ilmenite-type MgGeO3 (No. 148); HSE06 hybrid DFT; hole mass (harmonic mean over directions) 1.690 m_e
NaHgPS4 (No. 82); GGA-PBEsol; lattice constant a 6.341 Å; lattice constant c 9.161 Å; density 3.451 g/cm³; mean distance to the nearest neighbour 2.220 Å; shortest distance between two atoms 2.054 Å
HgMoNi2 (P4/mmm); r2SCAN meta-GGA; lattice constant a 2.747 Å; lattice constant c 7.457 Å; density 12.22 g/cm³; mean distance to the nearest neighbour 2.637 Å; mean distance from Ni to its 12 nearest neighbours 2.711 Å
Ca2AsH (No. 129); GGA-PBEsol; shear modulus (Hill average) 38.26 GPa; Young's modulus (Hill average) 91.90 GPa; elastic constant C11 93.78 GPa; elastic constant C12 31.44 GPa; elastic constant C13 17.93 GPa
low quartz (SiO2), sodium substitutional on silicon (NaSi), dopant: Na, 5.56%; TM (remark: doubtful: the cell's symmetry or starting geometry may have kept it from a lower structure); computed widest gap near the Fermi level 4.484 eV; computed gap between filled and empty levels 0.000 eV [measured: undoped SiO2 (quartz, P3121): band gap = 9.0 eV (approximate)]
Pt4Cu3Al (No. 12), (100) slab, slab thickness = 7.9 Å; PET-OMat-S (machine-learned potential); surface energy 1.7 J/m2
MgFe4Rh5 (P4/mmm); MACE-MPA-0 (machine-learned potential); volume 14 Å³/atom
MgCo3Al2 (No. 123); r2SCAN meta-GGA (remark: doubtful: it includes the strain energy of another functional's geometry); formation energy -0.3 eV/atom
Mo2SnSe6 (No. 8), neutral antisite tin on the molybdenum sublattice (SnMo) (site 2 of 2), 27-atom simulation cell; r2SCAN+rVV10; mean outward shift of the defect site's first shell of neighbours 0.116 Å; largest shift of a host atom 0.751 Å
Hf3ZrS7Se (P3m1), Sn substituting for Hf (site 2 of 3), 1 in 12; HSE06+D3(BJ); computed widest gap near the Fermi level 0.422 eV; computed gap between filled and empty levels 0.422 eV
Y6ZnTe3S2 (No. 12), iodine substitutional on tellurium (ITe) (site 1 of 2), 1 of 9 replaced; PET-OMat-S (machine-learned potential); substitution energy 0.9 eV
Y2PtZn5 (P21/m), Ni substituting for Zn (9-fold site), 1 in 20; HSE06 hybrid DFT; substitution energy 0.1 eV
Sr3InO (No. 194), (10-10) slab, slab thickness = 12.6 Å; WC (remark: doubtful: it includes the strain energy of another functional's geometry); surface energy 0.8 J/m2
Ti2RuNi2Al5 (No. 123), (101) slab, slab thickness = 5.7 Å; HISS; computed band gap 0.0 eV
Ba2Pt (R-3m), (11-20) surface, 6.8 Å film; r2SCAN meta-GGA; surface energy 0.5 J/m2
BiRhBr6 (No. 5), two-dimensional crystal, 2 layers thick; rVV10; ionization potential 6.4 eV
ReB2-type WB2 (P63/mmc), (10-10) surface, 10.1 Å film; r2SCAN meta-GGA (remark: doubtful); work function 4.3 eV
La4Pt3Ag (No. 25); r2SCAN meta-GGA; lattice constant a 4.008 Å; lattice constant b 4.656 Å; lattice constant c 11.18 Å
LiUN2 (I41/amd), (001) surface, 8.3 Å film; PBEsol+D3(BJ); work function 2.0 eV
SrCo2Ga5 (No. 71); MACE-MPA-0 (machine-learned potential); lowest optical phonon at the zone centre (negative if imaginary) 47.69 cm⁻¹
Co2FeAl (No. 225), platinum substitutional on cobalt (PtCo), 1 of 16 replaced; DFT-LDA; net spin moment of the cell 39.55 μB; largest spin moment on one atom 2.635 μB
MgCdZn2S4 (No. 8); MACE-MPA-0 (machine-learned potential); volume 22 Å³/atom
BeZn3S4 (No. 121), (100) slab, slab thickness = 5.2 Å; DFT-LDA; ionization potential 6.3 eV
TaVO5 (No. 129), titanium substitutional on vanadium (Ti_V), 1 of 4 replaced; B3LYP (remark: doubtful: the moment doesn't fit the electron count, so bands are partly filled on this k-mesh); computed widest gap near the Fermi level 2.874 eV; computed gap between filled and empty levels 0.000 eV; net spin moment of the cell 0.747 μB; largest spin moment on one atom 0.060 μB